{"compound": "orthorhombic In5Al3PSb7", "space_group": "Pmm2", "method": "PET-OMAD-S (machine-learned potential)", "remark": "without LO-TO splitting", "highest Γ-point phonon frequency [cm⁻¹]": 324}
{"compound": "Mg2Hg3S4Se", "space_group": "I-4m2", "method": "DFT-PBEsol", "remark": "without LO-TO splitting", "highest Γ-point phonon frequency [cm⁻¹]": 346}
{"compound": "MnCo5Ga2", "space_group": "I4/mmm", "method": "PET-OMat-S (machine-learned potential)", "remark": "without LO-TO splitting", "highest Γ-point phonon frequency [cm⁻¹]": 268}
{"compound": "monoclinic TiPtAl2", "space_group": "P21/m", "method": "PET-OMat-S (machine-learned potential)", "remark": "without LO-TO splitting", "highest Γ-point phonon frequency [cm⁻¹]": 370}
{"compound": "Cs2Ba2PAs", "space_group": "P4mm", "method": "DFT-PBEsol", "remark": "without LO-TO splitting", "highest Γ-point phonon frequency [cm⁻¹]": 183}
{"compound": "rhombohedral Sb3S4", "space_group": "R-3m", "method": "r2SCAN+rVV10", "remark": "without LO-TO splitting", "highest Γ-point phonon frequency [cm⁻¹]": 251}
{"compound": "MoCo5Si4", "space_group": "P4/mmm", "method": "DFT-PBEsol", "remark": "without LO-TO splitting", "highest Γ-point phonon frequency [cm⁻¹]": 403}
{"compound": "tetragonal Ti6IrCu", "space_group": "I4/mmm", "method": "PET-MAD-S 1.6 (machine-learned potential)", "remark": "without LO-TO splitting", "highest Γ-point phonon frequency [cm⁻¹]": 267}
{"compound": "tetragonal Hg4P2BrCl", "space_group": "I-4", "method": "MACE-MPA-0 (machine-learned potential)", "remark": "without LO-TO splitting", "highest Γ-point phonon frequency [cm⁻¹]": 368}
{"compound": "Rh7Al", "space_group": "Fm-3m", "method": "GFN1-xTB (tight binding)", "remark": "without LO-TO splitting", "highest Γ-point phonon frequency [cm⁻¹]": 277}
{"compound": "tetragonal Sn6Cd2TeSe7", "space_group": "I4/mmm", "method": "PET-OMAD-S (machine-learned potential)", "remark": "without LO-TO splitting", "highest Γ-point phonon frequency [cm⁻¹]": 140}
{"compound": "rhombohedral SbGaF6", "space_group": "R-3", "method": "DFT-PBEsol", "remark": "without LO-TO splitting", "highest Γ-point phonon frequency [cm⁻¹]": 564}